| Crystal | Space group | Case | Theory | Remark | E_seg (cubic stacking, 0.9 Å from the fault midplane toward the cation face) [eV] | Relative energy of the site in a cubic-stacked layer 1.6 Å from the fault centre towards the anion-terminated face [eV] | Relative energy of the site in a cubic-stacked layer 4.1 Å from the fault centre towards the anion-terminated face [eV] |
|---|---|---|---|---|---|---|---|
| SiC | P63mc | P on C's site at the double Shockley stacking fault (6,2) on (0001), 4H polytype, Zhdanov numbers counted towards the Si face, charge +1, relative to its cubic site in the bulk on the polar fault's lower-energy side | HSE06 on r²SCAN geometries (VASP) | not checked against measurements; uncertain by about 0.01 eV from the potential step across the fault | 0.172 | 0.104 | 0.006 |